Computed values

Compound; System; Method; Remark; Result
hydrogen-passivated (2×1) reconstruction of the silicon (001) surface, outside the reaction site; reaction SiH3Cl(g) → SiH3* + Cl* (dissociative adsorption) at the two atoms of one dimer (bare Si and bare Si), cell cross-section 2.36 nm² parallel to the surface; HSE06-D3(BJ)//r2SCAN+rVV10 with a CCSD(T) cluster correction; r2SCAN+rVV10 missed its lab check on barriers; "activation barrier from the adsorbed state 0.32 eV; E_TS − E(separated reactants) -0.16 eV; reverse barrier height E_b,rev 2.30 eV; overall barrier height, largest energy difference between any state and a later, higher one 0.32 eV"
OH-covered SiO2 (101) surface (α-cristobalite model) with 4.9 (Si-O)3Si-OH groups per nm²; etch step (*O)3Si(OH) + HI(g) → (*O)3SiI + H2O(g) (HI replacing OH), simulation cell with a 1.63 nm² cross-section parallel to the surface; ωB97M-V//r2SCAN+rVV10; r2SCAN+rVV10 missed its lab check on barriers; "intrinsic activation energy (relative to the adsorbed reactant) 0.93 eV; E_TS − E_separated reactants 0.73 eV; E_TS − E_products(ads) 0.81 eV"